| Compound | System | Theory | Remark | Result |
|---|---|---|---|---|
| pristine m-ZrO2(001) | ordered monolayer of the carboxylic acid C11H5F17O2 (R-COOH → RCOO* + H*, R = 1H,1H,2H,2H-perfluorodecyl, H* on a surface anion), coverage 2.48 molecules nm⁻², 2 per surface cell | rev-vdW-DF2 | this kind of calculation missed its lab check; such changes were mostly too negative; the surface may rebuild to a lower form; includes a rearrangement of the surface | work function shift relative to the uncoated surface, from the vacuum potential step in the absence of band bending -0.40 eV |
| short-circuited WN(0001)/ZrO2(001)/WN(0001) capacitor with a polar Pca2_1 film and N-terminated electrodes | 8-cation-layer monodomain film, abrupt interfaces, NiAs-type WN electrodes strained to match, cubic fluorite as the polarization reference | PBEsol in Quantum ESPRESSO on r2SCAN+rVV10 geometries | the same calculation in HSE06 missed its lab check; the electrode is strained by up to 6.8%; an electrode reconstructed | Φn (P pointing away from the interface) 0.87 eV; EC − EF at the interface that the polarisation points towards 2.88 eV; φBp at the interface where P points from the film into the electrode 1.00 eV |
| (101) face of alpha-cristobalite SiO2 carrying 4.9 hydroxyls per square nanometre as single silanols | surface O atom (bonded to H and Si, and to Ta of the adsorbate; donating an H bond to O; 0.1 Å above the adsorbate-free surface's top heavy atom) beside intact adsorbed TaI5, adsorbed at an areal density of 0.61/nm² | r2SCAN+rVV10 | - | d_O-H 0.98 Å; d_O-Si 1.69 Å; surface–adsorbate O–Ta bond length 2.30 Å; H···A contact length of the donated hydrogen bond (A = O) 2.18 Å |
| AlN(10-10) passivated with one OH group on every outermost Al and one H atom on every outermost N | band of the Al-O stretch of OH bonded to Al (2 modes per cell) at the reacting site after the step O-H* + HfCl4 → O-HfCl3* + HCl, 0.9 nm² surface cell | r2SCAN+rVV10 | not checked against measurements; the product may have lower forms | IIR per cell (E ⊥ surface) 21 km/mol |
| clean adatom/rest-atom reconstructed Si(111)-(2×2) after uptake of 0.7 HF/nm² | reaction HF(g) → HF(surface, split or whole), 1.53 nm² supercell | rev-vdW-DF2//r2SCAN+rVV10 | r2SCAN+rVV10 missed its lab check on metals; a rebuilt layer, which a real surface needn't reach | mean ΔE_rxn from zero up to this coverage -2.82 eV |
| Ru_2/ML-MoTe2 (ML = monolayer) | best structure from the search, no reaction with the substrate | DFT (PBEsol) | the same calculation in r2SCAN+rVV10 missed its lab check; an atom lies within the surface; includes the cost of raising sunken adatoms to the surface; rests on an intact structure that is metastable against reacting with the surface; a cluster changed between flat and heaped in this method; the flat form isn't level | cluster binding energy per atom vs. separated adatoms on the surface (positive = bound) -1.21 eV; detachment energy of one atom to an isolated adatom -2.41 eV |
| gas-phase dissociative electron attachment e⁻ + MgCp(OtBu) → Mg(OtBu)⁻ + Cp | - | r2SCAN-D4//ωB97X-D3(BJ) | not checked against measurements | 0 K thermochemical threshold energy 2.22 eV |
| amorphous In-Zn oxide (In:Zn = 1:5) | O atom (bonded to 2 In and 2 Zn; 3.34 Å from the defect) at interstitial H (charge +1; as a hydroxyl; nearest metals Zn at 2.2 Å, Zn at 2.4 Å, Zn at 2.5 Å, Zn at 2.6 Å and Zn at 3.0 Å) | r2SCAN meta-GGA | not checked against measurements; a learned potential made the glass; includes a lasting rearrangement of the glass; without the cell's charged background, about 0.2 eV higher per unit of positive charge; with the core hole its sign may differ | initial-state oxygen 1s core-electron binding energy minus its mean value in the film without defects -0.73 eV; O 1s BE shift (initial state only, same atom, defective minus pristine) 0.00 eV |
| surface reaction BH3_ads → BH2_ads + H_ads on single-crystal Pt(111) | - | rev-vdW-DF2 | this method missed its lab check; the saddle is mainly another motion than the bond's breaking; further bonds break past the saddle | barrier height from the adsorbed reactant to the transition state 0.01 eV; ETS relative to the gas-phase reactant -2.37 eV |
| pristine In0.5Ga0.5As(110) | C atom (bonded to H, N and C; one of 2 alike) of intact adsorbed pyridine, adsorbed at an areal density of 0.69/nm² | HSE06 ΔSCF on r2SCAN+rVV10 geometries | its lab check passed, but had no case like this; the alloy is an ordered stand-in; less sure, as electrons probably drifted into a level that the hole pulls down | C 1s core ionization energy (relative to the vacuum level of the surface with no adsorbate, calibrated using one experimental peak) 291.03 eV |
| amorphous In-Ga-O with In:Ga = 3:1 | In atom (bonded to 6 O; 3.51 Å from the defect) at an O vacancy (charge +2; the missing O was bonded to 3 In and 1 Ga; nearest metals In at 2.1 Å, Ga at 2.4 Å, In at 2.5 Å, In at 2.7 Å and Ga at 3.3 Å) | HSE06 on r2SCAN geometries | such values missed their lab check, which had only other elements; a learned potential made the glass | ¹¹⁵In C_Q -241 MHz |
| amorphous In-Ga-Zn oxide (In:Ga:Zn = 1:1:2) | metal with a share of the trapped electrons at interstitial H (charge -1; with two electrons trapped on metals) | HSE06 on r2SCAN geometries | such values missed their lab check, which had only other elements; a learned potential made the glass; most sites may ionize in a larger cell; some sites aren't minima in HSE06; most sites include a lasting rearrangement of the glass; most sites are probably less stable than at charge +1 | 5-site mean of the magnitude of C_Q = eQV_zz/h for In-115 bound to 5 O 195 MHz |
| gaseous AlCl(NH3) | name: amminechloroaluminium | binary-encounter-Bethe (BEB) theory on G0W0 levels//ωB97X-D3(BJ) | not checked against measurements | electron energy at the peak of the ionisation cross section 58 eV |
| crystalline ZnSe (F-43m) containing 6.25 Sb_Se impurities per hundred Se sites (1.4×10²¹ cm⁻³) | regularly spaced neutral dopants, constrained to the pristine r2SCAN cell, no SO coupling | r2SCAN meta-GGA | not checked against measurements; its carriers are neither clearly free nor bound; the valence band edge is ill-defined | doping-induced shift of the lowest sublevel of the split valence band edge -0.364 eV; spectral weight in the lowest-energy level arising from valence band edge splitting 37 %; doping-induced shift of the second-lowest VBM-derived level 0.520 eV; spectral weight of the second-lowest sublevel of the split valence band edge 60 % |
| AlAs | point defect Cr_Al, spin-polarized, total moment 3 μB at charge state 0 and 4 μB at charge state -1 | HISS | - | configuration-coordinate difference ΔQ between the q = 0 and q = -1 equilibrium geometries 2.29 amu^½ Å; largest atomic displacement between the 0 and -1 charge states 0.12 Å |
| one O atom on free-standing graphene with a trivacancy | - | r2SCAN+rVV10 | r2SCAN+rVV10 missed the one such barrier measured; an electronic state is unsure; the atom falls into the opening, which then holds it; a hop in from further out wasn't calculated; leaving the opening costs more | Ea for sheet penetration from the landing site 0.00 eV |
| the gas-phase abstraction SiH(CH3)3 + F → Si(CH3)3 + HF | - | PW6B95-D3(BJ) on a saddle from the learned potential OrbMol-v2 | not checked against measurements; DFT didn't confirm this saddle | electronic energy of the doublet transition state relative to the separated reactants -10.5 kJ mol⁻¹ |
| amorphous indium gallium zinc oxide with an atomic ratio of In:Ga:Zn = 2:1:2 | Ga atom (bonded to 5 O; 3.40 Å from the defect) at interstitial H (charge -1; as H on metal; nearest metals Zn at 1.7 Å, Ga at 2.0 Å, Zn at 2.0 Å, Ga at 3.1 Å and Zn at 3.2 Å) | LAK on r2SCAN geometries | such values missed their lab check; a learned potential made the glass; usually not the lowest form at this charge | gallium-71 quadrupolar coupling C_Q -19.0 MHz |
| O-precovered Ru(0001) (0.25 ML, hcp sites, 2×2) | surface Ru atom (bonded to H and 9 Ru; 1.2 Å below the adsorbate-free surface's top heavy atom) beside intact adsorbed SiH2(NHtBu)2, adsorbed at an areal density of 0.57/nm² | r2SCAN ΔSCF on r2SCAN+rVV10 geometries | its lab check passed, but had no case like this; at best metastable, as a reacted form is lower | EB(Ru 3d5/2) (EF = 0, calibrated to one experimental line) 279.59 eV; EB(Ru 3d5/2) − EB(substrate Ru 3d5/2) -0.40 eV; Ru 3d5/2 core-level shift excluding final-state screening, relative to the same line of the substrate -0.41 eV; relaxation contribution to the Ru 3d5/2 chemical shift with respect to the substrate peak 0.01 eV |
| InGaZnO4 with an amorphous structure | reaction In-O + H2 → In-H + H-O of one molecule with one In-O bond, at one 2.2 Å bond chosen for a low-lying TS, where the attacked In has 5 O neighbors and the leaving O has 2 Zn and 2 In, at 103°, 104° and 105° to the bond | r2SCAN+rVV10 | barely checked against measurements; a learned potential made the glass; other bonds change too; probably about 0.2 eV too low, to judge by coupled cluster on molecules; the search is unsure in glasses with a metal; reducing the cations instead may be far more favourable; next to no barrier is left with zero-point energy | E_act with respect to the molecule's most favorable state next to the bond 0.04 eV |
| reaction SiI2OC(CH3)(CHC(CH3)(O))* → acac* + SiI2* on Ni/Si-terminated NiSi(010) (axes b < a < c) | acac: acetylacetonate | harmonic transition-state theory on r2SCAN+rVV10//rev-vdW-DF2 | the same calculation in rev-vdW-DF2 missed its lab check on barriers; the saddle has no imaginary mode on a rigid slab; the barrier may be too low, as DFT didn't follow the whole path | log₁₀ of the forward rate constant kf (s⁻¹) at 200 °C 3.5; log₁₀ of the forward rate constant kf (s⁻¹) at 300 °C 5.1; log₁₀ of the forward rate constant kf (s⁻¹) at 400 °C 6.3; log10 of the reverse rate coefficient in s⁻¹ per surface site at 300 °C, for unit coverages of the reacting species -4.0 |
| Si–F bond cleavage in Si(OH)3-F by OH⁻ in aqueous solution | no further explicit waters, etchant at 1 mol/L, associative path | PBE0-D3(BJ)/SMD//B3LYP-D4 | this method missed its lab check; with so few waters the separated reactants lie too high, so the etchant seems too reactive | Gibbs energy change ΔG for forming the prereaction complex from the separated reactants at 25 °C -70.5 kJ mol⁻¹; free energy of TS1 (Si–O formation with H transfer) relative to the isolated reactants at 25 °C -11.4 kJ mol⁻¹; G_rel of the intermediate (adduct, 25 °C, separated reactants as reference) -70.2 kJ mol⁻¹; free energy of the second transition state (Si–F bond breaking) relative to the isolated reactants at 25 °C -47.8 kJ mol⁻¹; Gibbs energy ΔG of the post-reactive complex relative to the reactants at infinite separation (25 °C) -71.2 kJ mol⁻¹ |
| N vacancy plus H close to the interface between HfO2 and the (0001) face of GaN | 1.5 Å deep in GaN, interface 1, Ga-face (0001) GaN/HfO2 | HISS | one site in one model; includes a wider rearrangement of the stack; its depth differs with its charge; the same calculation in HSE06 missed its lab check | energy of the 0/-2 transition level relative to the valence-band edge of GaN 3.87 eV |
| uncovered (10-10) surface of hexagonal wurtzite-type ZnO | ordered monolayer of the amine C10H6F17N (R-NH2 → RNH2*, R = 1H,1H,2H,2H-perfluorodecyl), coverage 2.39 molecules nm⁻², 2 per surface cell | optB88-vdW on rev-vdW-DF2 geometries | this kind of calculation missed its lab check; such changes were mostly too negative | work function shift relative to the uncoated surface, from the vacuum potential step in the absence of band bending -1.18 eV |